Calculated properties

the gas-phase dissociative electron attachment e⁻ + MoCpMe(CO) → MoMe(CO)⁻ + Cp by CCSD(T)//ωB97X-D3(BJ) (remark: not checked against measurements; some of this molecule's thresholds have a large triples correction; a ground state's spin is unsure) => 0 K thermochemical threshold energy 3.09 eV
clean NiAl(110), ordered monolayer of the thiol C2H6S (R-SH → RS* + ½ H2, R = ethyl), 3.46 molecules/nm², 2 per cell by optB88-vdW on rev-vdW-DF2 geometries (remark: not checked against measurements; noisy by about 0.05 eV) => φ (uncoated substrate) 4.89 eV
GaN, In–N defect pair (In_Ga–N_i), M_tot = 1 μ_B at q = +2, M_tot = 2 μ_B at q = +1 by r²SCAN (remark: the pair isn't bound at some charges; one charge would lose its carrier to a band; such energies were too low in their lab check) => vertical transition energy for radiative electron capture, initial charge state +2 1.62 eV, vertical valence-band-to-defect transition energy, initial charge +2 0.75 eV
bare cubic TaN(100), distorted, C atom (bonded to 2 H and 2 C; 3.0 Å above the adsorbate-free surface's top heavy atom) of intact adsorbed BuSH, coverage 0.65 per nm² by r2SCAN on r2SCAN+rVV10 geometries (remark: the thin slab distorts; the surface is metastable, as it has a lower form) => C Bader charge (ground state) 0.01 e
bare InP(110), Si atom (in Cl3Si; bonded to 3 Cl, and to P of the surface) of reacted SiCl4 (split into Cl3Si (on P) and Cl (on In)), coverage 0.68 per nm² by PBEsol ΔSCF on r2SCAN+rVV10 geometries (remark: its lab check passed, but had no case like this; other products may be lower) => BE(Si 2p3/2) relative to E_vac of the surface prior to adsorption (single-line experimental calibration) 107.66 eV
a-InGaO (In:Ga = 1:5), O atom (neighbours Ga at 1.80 Å (which has 4 O), Ga at 1.82 Å (3 O); 2.64 Å from the defect) at an O vacancy (charge 0; the missing O was bonded to 1 In and 2 Ga; nearest metals Ga at 1.3 Å, Ga at 1.8 Å, In at 2.4 Å, Ga at 3.3 Å and Ga at 3.6 Å), 1 eV broadening, energies calibrated against the measured ZnO peak by LAK with a full core hole on r2SCAN geometries (remark: such values missed their lab check; a learned potential made the glass) => O K-edge onset energy (σ = 0.25 Mb) 531.44 eV, O K-edge XAS centroid (528–548 eV) 538.91 eV, X-ray absorption peak energy E_p (O K edge, 1st of 4 peaks) 533.0 eV, O K-edge photoabsorption peak location (no. 2 of 4) 535.5 eV, O K-edge XAS peak energy E_peak (3rd of 4) 538.5 eV, energy of the 4th of 4 peaks in the oxygen K-edge X-ray absorption spectrum 544.6 eV
bare bixbyite In2O3(111), reaction InCl3(py)* + pyridine(g) → InCl3(py)2* (py = pyridine) at a top In atom (originally bonded to 5 O), 1.78 nm² cell by RPBE//r2SCAN+rVV10 (remark: not checked against measurements; a state may be metastable) => reaction energy for uptake of the ligand -0.29 eV
O_i in a-In-Ga-Zn-O (In:Ga:Zn = 3:1:1), site where it relaxes to a peroxide ion at charge 0, O bonded to In (2.26, 2.29, 2.31 Å) and its partner O to In (2.27, 2.28 Å), E_F at the conduction band bottom, against ½O2 by HISS (remark: a learned potential made the glass; not checked against measurements, and a related check on crystals missed; one site in one model; includes a lasting rearrangement of the glass) => E^f (q = -2) -0.66 eV
tetragonal ordered Ga0.5Al0.5Sb in P-4m2, C in an interstitial position (C_i), ordered alloy, at the chemical-potential limit that minimizes the defect formation energy, μ_C = 0 eV referenced to the element by r2SCAN+rVV10 with HSE06 band edges (remark: a lower state may be missing; not checked against measurements) => formation energy at the VBM for charge state +1 3.80 eV, formation energy at the VBM for charge state 0 3.99 eV, formation energy at the VBM for charge state -1 4.89 eV, formation energy at the VBM for charge state -2 5.86 eV, formation energy with the Fermi level at midgap 3.99 eV
[WO(C2H4NO2)(OH)2(H2O)](aq), distorted octahedral, doublet, ligand bound by 1 amine N and 1 carboxyl O; ligand, in any protonation state: glycinate by ωB97M-V/SMD//B3LYP-D4 with no outer waters => highest occupied MO energy -7.923 eV, E_LUMO (possibly a diffuse state) 0.530 eV, gas-to-solution transfer energy (continuum solvent model) -216.6 kJ/mol, dipole moment 16.69 D
AlN, native N interstitial (N_i), M_tot = 0 μ_B at q = +3, M_tot = 1 μ_B at q = +2 by r²SCAN (remark: one charge would lose its carrier to a band; such energies were too low in their lab check) => vertical transition energy for radiative electron capture, initial charge state +3 3.87 eV, vertical valence-band-to-defect transition energy, initial charge +3 1.03 eV
monoclinic (P21/c) Hf0.5Zr0.5O2 with Y on 12.5% of the cation sites and Mo on 6.25% of the cation sites, stress-free, one quasi-random Hf13Zr13Y4Mo2O64 cell by r²SCAN (remark: not checked against measurements) => relative energy with respect to the ferroelectric Pca2_1 phase -35.7 meV per formula unit